First-principles data

| crystal | space group | case | theory | density of states within about 0.2 eV of the Fermi energy [states/eV per atom] |
|---|---|---|---|---|
| SrCu2Si2 | I4/mmm | (100)-oriented surface, 4.1 Å thick | r²SCAN+D3(BJ)-ATM+SOC | 0.599 |
| CuSnBiTe3 | P21/m | (100) surface, 9.0 Å film | vdW-DF2 | 0.243 |